We ran DFT-PBEsol on Li₂MgSnS₄ (P2/m, No. 10) (remark: without LO-TO splitting) and found that its highest Γ-point phonon frequency is 356 cm-1. We ran r2SCAN+D3(BJ) on CdHfF₆ (Fm-3m, No. 225) (remark: without LO-TO splitting) and found that its highest Γ-point phonon frequency is 662 cm-1. When MgAl₂HfO₆ (R3, No. 146) is calculated with DFT-r2SCAN (remark: without LO-TO splitting), the highest Γ-point phonon frequency is 720 cm-1. When CsGeSbBr₆ (P312, No. 149) is calculated with PET-OMAD-S (machine-learned potential) (remark: without LO-TO splitting), the highest Γ-point phonon frequency is 188 cm-1. When La₂OSe₂ (Ibam, No. 72) is calculated with MACE-MPA-0 (machine-learned potential) (remark: without LO-TO splitting), the highest Γ-point phonon frequency is 395 cm-1. When MnPd₂Pb (Fm-3m, No. 225) (+2.4% biaxial strain in the (001) plane, other dimensions held) is calculated with PET-OMat-S (machine-learned potential) (remark: without LO-TO splitting), the highest Γ-point phonon frequency is 131 cm-1. We ran DFT-PBEsol on InGa3PSb3 (P3m1) (remark: without LO-TO splitting) and found that its highest Γ-point phonon frequency is 311 cm-1. When NbW₃CN₃ (Amm2, No. 38) is calculated with MACE-MPA-0 (machine-learned potential) (remark: without LO-TO splitting), the highest Γ-point phonon frequency is 507 cm-1. We ran DFT (LDA) on AgBi₃S₆ (P-1, No. 2) (remark: without LO-TO splitting) and found that its highest Γ-point phonon frequency is 349 cm-1. We ran DFT-r2SCAN on Rb2NaInF6 (I4/m) (remark: doubtful; without LO-TO splitting) and found that its highest Γ-point phonon frequency is 514 cm-1. When Rb₂TlTaSe₄ (I-42m, No. 121) is calculated with rev-vdW-DF2 (remark: without LO-TO splitting), the highest Γ-point phonon frequency is 263 cm-1. We ran SevenNet-l3i5 (machine-learned potential) on Sc2ZrN3 (Immm) (remark: without LO-TO splitting) and found that its highest Γ-point phonon frequency is 535 cm-1.